First-principles data

lone In adatom at a step of Al(100) whose edge runs along a close-packed row
functional: transition-state theory on r²SCAN+rVV10
remark: this method missed its lab check on barriers
terrace diffusion hop rate per path at 25 °C: 1.3e+07 s⁻¹
terrace diffusion hop rate per path at 100 °C: 1.4e+08 s⁻¹
terrace diffusion hop rate per path at 250 °C: 2.1e+09 s⁻¹
terrace diffusion hop rate per path at 400 °C: 9.3e+09 s⁻¹